Computed values

Formula & Space group & Method & Result \\
\hline
monoclinic indium(I) selenide (In₂Se) & No. 12 & r2SCAN+rVV10 & unscreened plasma energy of free electrons 3.50 eV; least unscreened plasma energy over polarisations 3.31 eV; lowest plasmon 13.23 eV; sunlight absorbed by an opaque piece 47 %; daylight through a 10 nm film 17 %; width of hyperbolic range 0.00 eV \\
tetragonal Pd₃Zn & No. 139 & r2SCAN & unscreened plasma energy of free electrons 4.43 eV; least unscreened plasma energy over polarisations 3.95 eV; plasmonic quality −ε1/ε2 at 633 nm 0.28; sunlight absorbed by an opaque piece 37 %; daylight through a 10 nm film 21 %; width of hyperbolic range 0.00 eV \\
tetragonal Nb₁₄MoPd & No. 123 & r2SCAN & unscreened plasma energy of free electrons 6.36 eV; least unscreened plasma energy over polarisations 6.26 eV; lowest plasmon 11.25 eV; plasmonic quality −ε1/ε2 at 633 nm 0.42; sunlight absorbed by an opaque piece 30 %; daylight through a 10 nm film 17 % \\
cubic TiAgAuZn & No. 216 & r2SCAN & unscreened plasma energy of free electrons 3.75 eV; lowest plasmon 11.72 eV; interband onset 0.32 eV; sunlight absorbed by an opaque piece 48 %; daylight through a 10 nm film 35 %; mean interband ε2 from 800 to 2500 nm 34 \\
Sr3Mg4In2 & C2/m & r2SCAN & unscreened plasma energy of free electrons 3.09 eV; least unscreened plasma energy over polarisations 2.58 eV; lowest plasmon 10.32 eV; plasmonic quality −ε1/ε2 at 633 nm 0.84; sunlight absorbed by an opaque piece 36 %; daylight through a 10 nm film 44 % \\
monoclinic BaAuSe₃ & No. 11 & r2SCAN+rVV10 & unscreened plasma energy of free electrons 3.05 eV; least unscreened plasma energy over polarisations 0.19 eV; lowest plasmon 2.26 eV; interband onset 0.44 eV; width of clear window above plasmon 0.00 eV; sunlight absorbed by an opaque piece 63 % \\
orthorhombic Ca₂Ni₃B₆ & No. 65 & r2SCAN & unscreened plasma energy of free electrons 3.47 eV; least unscreened plasma energy over polarisations 2.92 eV; lowest plasmon 17.54 eV; plasmonic quality −ε1/ε2 at 633 nm 0.23; sunlight absorbed by an opaque piece 41 %; daylight through a 10 nm film 27 % \\
hexagonal Ca₂Pt & No. 189 & r2SCAN & unscreened plasma energy of free electrons 2.42 eV; lowest plasmon 9.71 eV; plasmonic quality −ε1/ε2 at 633 nm 0.64; sunlight absorbed by an opaque piece 42 %; daylight through a 10 nm film 44 %; width of hyperbolic range 0.00 eV \\
CaNiAgGe & P4/nmm & r2SCAN & unscreened plasma energy of free electrons 4.85 eV; least unscreened plasma energy over polarisations 3.66 eV; lowest plasmon 12.13 eV; plasmonic quality −ε1/ε2 at 633 nm 0.61; sunlight absorbed by an opaque piece 37 %; daylight through a 10 nm film 42 % \\
tetragonal Co₃Al₂Si & No. 123 & r2SCAN & unscreened plasma energy of free electrons 4.93 eV; least unscreened plasma energy over polarisations 4.61 eV; sunlight absorbed by an opaque piece 49 %; daylight through a 10 nm film 35 %; mean interband ε2 from 800 to 2500 nm 14 \\
YbCu2 & Imma & r2SCAN & unscreened plasma energy of free electrons 3.92 eV; least unscreened plasma energy over polarisations 3.66 eV; lowest plasmon 7.24 eV; plasmonic quality −ε1/ε2 at 633 nm 0.51; sunlight absorbed by an opaque piece 33 %; daylight through a 10 nm film 28 % \\
orthorhombic Hf₆ZrIn & No. 38 & r2SCAN & unscreened plasma energy of free electrons 2.90 eV; least unscreened plasma energy over polarisations 2.19 eV; lowest plasmon 16.42 eV; plasmonic quality −ε1/ε2 at 633 nm 0.08; sunlight absorbed by an opaque piece 39 %; daylight through a 10 nm film 22 % \\
orthorhombic ScCuSi & No. 62 & r2SCAN & unscreened plasma energy of free electrons 2.13 eV; least unscreened plasma energy over polarisations 1.54 eV; lowest plasmon 16.68 eV; sunlight absorbed by an opaque piece 48 %; daylight through a 10 nm film 25 %; width of hyperbolic range 0.00 eV \\
monoclinic PtInGe & No. 12 & r2SCAN & unscreened plasma energy of free electrons 5.58 eV; least unscreened plasma energy over polarisations 4.56 eV; lowest plasmon 14.58 eV; plasmonic quality −ε1/ε2 at 633 nm 0.07; sunlight absorbed by an opaque piece 40 %; daylight through a 10 nm film 22 % \\
monoclinic La₄Bi₂PN₂ & No. 12 & r2SCAN+rVV10 & unscreened plasma energy of free electrons 2.19 eV; least unscreened plasma energy over polarisations 0.65 eV; lowest plasmon 12.41 eV; sunlight absorbed by an opaque piece 67 %; daylight through a 10 nm film 53 %; width of hyperbolic range 0.64 eV \\
hexagonal ScHf₂Al₆ & No. 191 & r2SCAN & unscreened plasma energy of free electrons 4.54 eV; least unscreened plasma energy over polarisations 3.06 eV; lowest plasmon 16.42 eV; sunlight absorbed by an opaque piece 45 %; daylight through a 10 nm film 24 %; width of hyperbolic range 0.00 eV \\
orthorhombic V₂Ru₃Rh₃ & No. 47 & r2SCAN & unscreened plasma energy of free electrons 6.03 eV; least unscreened plasma energy over polarisations 5.34 eV; lowest plasmon 9.73 eV; plasmonic quality −ε1/ε2 at 633 nm 0.11; sunlight absorbed by an opaque piece 27 %; daylight through a 10 nm film 6 % \\
tetragonal Zn₈Al & No. 139 & r2SCAN & unscreened plasma energy of free electrons 9.36 eV; least unscreened plasma energy over polarisations 6.84 eV; lowest plasmon 12.63 eV; plasmonic quality −ε1/ε2 at 633 nm 0.44; sunlight absorbed by an opaque piece 18 %; daylight through a 10 nm film 9 % \\
orthorhombic Y₄Pt₃Zn & No. 25 & r2SCAN & unscreened plasma energy of free electrons 3.58 eV; least unscreened plasma energy over polarisations 2.34 eV; lowest plasmon 12.31 eV; plasmonic quality −ε1/ε2 at 633 nm 0.48; sunlight absorbed by an opaque piece 40 %; daylight through a 10 nm film 39 % \\
tetragonal PdPtAuAl & No. 99 & r2SCAN & unscreened plasma energy of free electrons 6.91 eV; least unscreened plasma energy over polarisations 6.50 eV; lowest plasmon 22.41 eV; plasmonic quality −ε1/ε2 at 633 nm 0.73; sunlight absorbed by an opaque piece 32 %; daylight through a 10 nm film 34 % \\
orthorhombic TiAsTe & No. 71 & r2SCAN & unscreened plasma energy of free electrons 1.59 eV; least unscreened plasma energy over polarisations 1.18 eV; lowest plasmon 19.31 eV; sunlight absorbed by an opaque piece 47 %; daylight through a 10 nm film 22 %; width of hyperbolic range 0.00 eV \\
tetragonal Sc₅GeBi₄ & No. 87 & r2SCAN+rVV10 & unscreened plasma energy of free electrons 3.13 eV; lowest plasmon 15.41 eV; interband onset 0.35 eV; sunlight absorbed by an opaque piece 53 %; daylight through a 10 nm film 29 %; width of hyperbolic range 0.00 eV \\
rhombohedral Li₈HgAl₂ & No. 166 & r2SCAN & unscreened plasma energy of free electrons 5.57 eV; least unscreened plasma energy over polarisations 5.32 eV; lowest plasmon 2.58 eV; width of clear window above plasmon 0.00 eV; plasmonic quality −ε1/ε2 at 633 nm 3.0; sunlight absorbed by an opaque piece 25 % \\
monoclinic La₂Ru₂Si₂C & No. 12 & r2SCAN & unscreened plasma energy of free electrons 2.63 eV; least unscreened plasma energy over polarisations 1.97 eV; lowest plasmon 14.64 eV; sunlight absorbed by an opaque piece 52 %; daylight through a 10 nm film 29 %; width of hyperbolic range 0.00 eV \\
rock-salt plutonium monotelluride & - & r2SCAN+rVV10 & unscreened plasma energy of free electrons 2.02 eV; lowest plasmon 11.43 eV; sunlight absorbed by an opaque piece 61 %; daylight through a 10 nm film 63 %; mean interband ε2 from 800 to 2500 nm 20 \\
tetragonal SrScPt₂Al & No. 119 & r2SCAN & unscreened plasma energy of free electrons 3.98 eV; least unscreened plasma energy over polarisations 3.91 eV; lowest plasmon 13.06 eV; plasmonic quality −ε1/ε2 at 633 nm 0.04; sunlight absorbed by an opaque piece 47 %; daylight through a 10 nm film 36 % \\
Sc2MgIn3 & Cmmm & r2SCAN & unscreened plasma energy of free electrons 3.82 eV; least unscreened plasma energy over polarisations 2.72 eV; lowest plasmon 12.51 eV; sunlight absorbed by an opaque piece 41 %; daylight through a 10 nm film 19 %; width of hyperbolic range 0.00 eV \\
monoclinic Pd₂Au₂Zn₃ & No. 12 & r2SCAN & unscreened plasma energy of free electrons 6.82 eV; least unscreened plasma energy over polarisations 6.25 eV; plasmonic quality −ε1/ε2 at 633 nm 0.89; sunlight absorbed by an opaque piece 29 %; daylight through a 10 nm film 35 %; width of hyperbolic range 0.00 eV \\
tetragonal Y₂NiPdC & No. 123 & r2SCAN & unscreened plasma energy of free electrons 3.93 eV; least unscreened plasma energy over polarisations 3.32 eV; lowest plasmon 10.01 eV; plasmonic quality −ε1/ε2 at 633 nm 0.04; sunlight absorbed by an opaque piece 48 %; daylight through a 10 nm film 33 % \\
HfPd6Cu5 & Cmmm & r2SCAN & unscreened plasma energy of free electrons 4.70 eV; least unscreened plasma energy over polarisations 4.16 eV; plasmonic quality −ε1/ε2 at 633 nm 0.06; sunlight absorbed by an opaque piece 39 %; daylight through a 10 nm film 19 %; width of hyperbolic range 0.00 eV \\
monoclinic BaPtCuBi₂ & No. 11 & r2SCAN+rVV10 & unscreened plasma energy of free electrons 3.61 eV; least unscreened plasma energy over polarisations 2.63 eV; lowest plasmon 11.52 eV; sunlight absorbed by an opaque piece 48 %; daylight through a 10 nm film 34 %; width of hyperbolic range 0.00 eV \\
B2 AuZn & - & r2SCAN & unscreened plasma energy of free electrons 9.66 eV; plasmonic quality −ε1/ε2 at 633 nm 1.0; sunlight absorbed by an opaque piece 18 %; daylight through a 10 nm film 28 %; mean interband ε2 from 800 to 2500 nm 10 \\